SrBi₂TiO₆ (space group R3), N on the O site (NO) (2-fold site), 16.7% N substitution
functional: hybrid DFT (HSE06)
calculated widest gap near the Fermi level: 2.438 eV
calculated gap between filled and empty levels: 0.000 eV

CrMnAl₂, (110) slab, approx. thickness 10 Å, In instead of the outermost Al
functional: DFT (r2SCAN)
remark: doubtful
magnetic moment: 0.0 μB/atom

K₂TlCl₃(001) slab (space group Immm), 13.3 Å thin film
functional: DFT (r2SCAN)
ionization potential: 5.2 eV

MnCo2Al (space group Fm-3m), Ru substituting for Co, 1 in 16
functional: DFT (PBEsol)
lattice constant a: 5.646 Å
mean distance from the doped site to its 8 nearest neighbours: 2.491 Å
change in volume per atom: 1.126 %